First-principles data

low-density non-crystalline InGaZnO$_{4}$ (mass density 5.53 g/cm³), O atom (neighbours Ga at 1.82 Å (which has 4 O), Ga at 1.89 Å (3 O), In at 2.06 Å (5 O); 3.01 Å from the defect) at an O vacancy (charge 0; the missing O was bonded to 2 In, 1 Ga and 1 Zn; nearest metals Ga at 1.4 Å, Zn at 1.6 Å, In at 2.5 Å, In at 2.9 Å and Ga at 3.1 Å), 1 eV smearing, energy calibration from the experimental ZnO peak position | LAK with a full core hole on r²SCAN geometries (remark: not checked against measurements; a learned potential made the glass) | σ$_{abs}$ at the only O K-edge peak 1.00 Mb